Calculated properties

When CeOI (space group P4/nmm) is calculated with r2SCAN+rVV10 shifted to the HSE06 gap, the long-wavelength index of refraction is 1.99, the high-frequency dielectric constant is 3.96, the index of refraction at 589 nm is 2.03, the birefringence in the long-wavelength limit is 0.083, the birefringence at a wavelength of 589 nm is 0.090 and the Abbe number is 36. When Tl2VIBr5 (space group Imm2) is calculated with r2SCAN+U+rVV10 shifted to the HSE06 gap, the long-wavelength index of refraction is 2.47, the high-frequency dielectric constant is 6.12, the index of refraction at 589 nm is 2.87, the birefringence in the long-wavelength limit is 0.123, the birefringence at a wavelength of 589 nm is 0.820 and the E_onset (direct absorption, α = 1/μm) is 1.52 eV. When TlFeVS₃ (space group P2₁/m) is calculated with r2SCAN shifted to the HSE06 gap, the long-wavelength index of refraction is 3.12, the high-frequency dielectric constant is 9.75, the index of refraction at 589 nm is 3.59, the birefringence in the long-wavelength limit is 0.465, the birefringence at a wavelength of 589 nm is 0.902 and the E_onset (direct absorption, α = 1/μm) is 1.37 eV. We ran r2SCAN+rVV10 shifted to the HSE06 gap on Cs₃CePu₂Se₆ (space group C2/m) and found that its long-wavelength index of refraction is 2.13, its high-frequency dielectric constant is 4.55, its index of refraction at 589 nm is 2.22, its birefringence in the long-wavelength limit is 0.137, its birefringence at a wavelength of 589 nm is 0.186 and its E_onset (direct absorption, α = 1/μm) is 2.52 eV. We ran r2SCAN+U shifted to the HSE06 gap on LaCe₂O₄Br (space group P2/m) and found that its long-wavelength index of refraction is 2.00, its high-frequency dielectric constant is 4.00, its index of refraction at 589 nm is 2.10, its birefringence in the long-wavelength limit is 0.058, its birefringence at a wavelength of 589 nm is 0.089 and its E_onset (direct absorption, α = 1/μm) is 2.24 eV. We ran r2SCAN shifted to the HSE06 gap on PaNpO₄ (space group R3̄m) and found that its long-wavelength index of refraction is 2.68, its high-frequency dielectric constant is 7.23, its index of refraction at 589 nm is 2.79, its birefringence in the long-wavelength limit is 0.408, its birefringence at a wavelength of 589 nm is 1.230 and its E_onset (direct absorption, α = 1/μm) is 1.46 eV. When Cs₂Pb₃ (space group C2/c) is calculated with r2SCAN shifted to the HSE06 gap, the long-wavelength index of refraction is 5.14. We ran r2SCAN shifted to the HSE06 gap on Tl₂Fe₃S₄ (space group Ibam) and found that its long-wavelength index of refraction is 2.85, its high-frequency dielectric constant is 8.12, its index of refraction at 589 nm is 3.21, its birefringence in the long-wavelength limit is 0.224, its birefringence at a wavelength of 589 nm is 0.503 and its E_onset (direct absorption, α = 1/μm) is 1.78 eV. We ran r2SCAN shifted to the HSE06 gap on Na₃Ir₂O₆ (space group R3̄) and found that its long-wavelength index of refraction is 3.25 and its index of refraction at 589 nm is 1.82. We ran r2SCAN+rVV10 shifted to the HSE06 gap on Na₃Pu₂SbSe₆ (space group C2/m) and found that its long-wavelength index of refraction is 2.49, its index of refraction at 589 nm is 2.67, its birefringence in the long-wavelength limit is 0.233, its birefringence at a wavelength of 589 nm is 0.325 and its E_onset (direct absorption, α = 1/μm) is 2.50 eV. We ran r2SCAN+U+rVV10 shifted to the HSE06 gap on FeCl₂ (ferrous chloride) (space group C2/m) and found that its long-wavelength index of refraction is 1.90, its high-frequency dielectric constant is 3.60, its index of refraction at 589 nm is 1.94, its birefringence in the long-wavelength limit is 0.085, its birefringence at a wavelength of 589 nm is 0.096 and its Abbe number is 29. Measurements on FeCl2 (R-3m) find a refractive index of 1.567 (at 589 nm, 298 K). We ran r2SCAN shifted to the HSE06 gap on Fr₃FeH₆ (space group Fm3̄m) and found that its long-wavelength index of refraction is 1.84, its high-frequency dielectric constant is 3.40, its index of refraction at 589 nm is 1.88, its Abbe number is 29, its E_onset (direct absorption, α = 1/μm) is 3.45 eV and its calculated absorption onset relative to the band gap is 0.65 eV.